Computed values

Crystal & Space group & Case & experiment & Functional & Remark & Result \\
\hline
ScAlO$_3$ & R3c, No. 161 & - & ScAlO3 (Pnma): transverse speed of sound = 4.86 km/s (polycrystal, bulk density 4.15 g/cm3); ScAlO3 (perovskite, Pnma): longitudinal speed of sound = 10.08 km/s (isotropic aggregate) & PBE & - & C$_{13}$ 91.12 GPa; C$_{33}$ 249.8 GPa; C$_{44}$ 95.61 GPa; Poisson's ratio from the Hill-averaged bulk and shear moduli 0.269; isotropic aggregate V$_P$ 8.859 km/s; polycrystalline transverse sound velocity 4.979 km/s \\
Sn$_2$Pt$_2$S$_7$Se & P3m1, No. 156 & point defect $\mathrm{V_{Sn}}^{0}$ (next to 6 S), 36 atoms/cell & - & PBE+D3(BJ) & doubtful: the moment doesn't fit the electron count, so bands are partly filled on this k-mesh & net spin magnetization integrated over the cell 0.875 Bohr magnetons; largest local spin magnetic moment μ$_{spin}$ 0.079 Bohr magnetons \\
Mo$_4$FeCoB$_4$ & P4/m, No. 83 & - & - & PET-OMat-S (machine-learned potential) & - & bulk modulus B$_0$ 276 GPa \\
SnPtS$_2$Se$_2$ & Pm, No. 6 & point defect $\mathrm{Sb_{Se}}$ (next to 2 Pt and 1 Sn), 1 of 8 replaced & - & LDA & doubtful: it includes the strain energy of another functional's geometry & energy of substitution 0.53 eV \\
ZnGa$_2$O$_4$ spinel & - & point defect $\mathrm{O_{i}}^{0}$, 28-atom supercell, referenced to the pure elements & - & MACE-MPA-0 (machine-learned potential) & - & defect formation energy 2.23 eV \\
Al$_3$B$_2$P$_5$ & Cm, No. 8 & point defect $\mathrm{S_{P}}$ (next to 1 Al and 3 B), 1 of 15 replaced & - & LAK & doubtful & net spin magnetization integrated over the cell 1 Bohr magnetons \\
MoReSe$_3$S & - & freestanding sheet & - & PBEsol & - & WF 4.28 eV \\
In$_3$Ga$_3$S$_2$Se$_4$ & - & freestanding sheet & - & PBE+D3 & doubtful & electron affinity χ 4.24 eV \\
SiO$_2$ & C2, No. 5 & point defect $\mathrm{P_{O}}$ (site 3 of 5), 1 of 16 replaced & - & SevenNet-l3i5 (machine-learned potential) & - & energy of substitution 5.67 eV \\
Al$_2$O$_3$ & R3m, No. 160 & - & Al2O3 (corundum, R-3c): band gap = 9.1 eV (300 K, normal-incidence specular reflectance) & PBEsol & - & computed smallest direct gap 4.048 eV \\
YSc$_2$InN$_4$ (100) surface & I$\bar{4}$m2, No. 119 & 9.3-Å-thick slab & - & PBEsol & - & electron affinity χ 2.77 eV \\
4H-GaSe & - & freestanding sheet, 3 layers thick & GaSe (phase not stated): electron affinity = 3.35 eV & PBE+D3(BJ) & - & electron affinity χ 4.05 eV \\
FePd (10$\bar{1}$0) surface & R$\bar{3}$m, No. 166 & 3.9-Å-thick slab & - & SevenNet-0 (machine-learned potential) & - & surface formation energy 1.69 J/m^2 \\
ThNi2B2C & I4/mmm & Cu substituting for Ni, 1 in 10 & - & r²SCAN+rVV10 & - & electronic DOS in a window of about ±0.4 eV centered on the Fermi energy 0.481 states/eV per atom \\
α-quartz GeO$_2$ (0001) surface & P3$_2$21, No. 154 & 5.7-Å-thick slab & - & AM05 & - & surface formation energy 1.60 J/m^2 \\
Ba$_2$Ag$_2$CS (11$\bar{2}$0) surface & P$\bar{6}$m2, No. 187 & 8.5-Å-thick slab & - & PBEsol & - & average nearest-neighbor distance ⟨d$_{NN}$⟩ 2.490 Å; slab thickness between the outermost nuclei 8.182 Å; separation of the closest pair of atoms 2.021 Å \\
Sc$_3$Ga$_2$N$_5$ & C2/m, No. 12 & - & - & PBEsol & - & bulk modulus B$_0$ 212 GPa \\
MgV$_2$O$_6$ & C2/m, No. 12 & point defect $\mathrm{N_{O}}$ (3-fold site), doped with 5.56% nitrogen & - & PBEsol & - & net spin magnetization integrated over the cell 1 Bohr magnetons; largest local spin magnetic moment μ$_{spin}$ 0.522 Bohr magnetons \\
Cd$_2$InGa$_3$S$_8$ & C2, No. 5 & - & - & LDA & doubtful: it includes the strain energy of another functional's geometry & mixing enthalpy with respect to Ama2 CdIn$_2$S$_4$ and Ama2 CdGa$_2$S$_4$ -11.03 meV/atom \\
MgZnSiGeO$_6$ & R3, No. 146 & - & - & PBE0@PBE & - & computed largest energy gap near the Fermi level 5.995 eV; computed energy gap between occupied and unoccupied states 5.995 eV \\
NiS & P$\bar{3}$m1, No. 164 & point defect $\mathrm{S_{Ni}}^{0}$, 36 atoms/cell & - & PBE & - & electronic DOS in a window of about ±0.4 eV centered on the Fermi energy 0.743 states/eV per atom \\
CdBrI & - & point defect $\mathrm{Se_{Br}}$ in a sheet, in-plane biaxial strain ε = -0.8%, substitution fraction 1/12 & - & PBEsol & - & unit-cell parameter a 4.073 Å; vertical distance between the top and bottom atoms 3.375 Å; average distance from the dopant site to its 3 nearest neighbors 2.611 Å; relative change in area per atom 0.000 % \\
CsNC (010) surface & Amm2, No. 38 & 8.6-Å-thick slab & - & LDA & - & valence band maximum below the vacuum level 5.89 eV \\
PdNiSi$_2$ & P2$_1$/m, No. 11 & point defect $\mathrm{Ga_{Si}}$ (8-fold site), doped with 12.5% gallium & - & PBE & - & electronic DOS in a window of about ±0.4 eV centered on the Fermi energy 0.301 states/eV per atom \\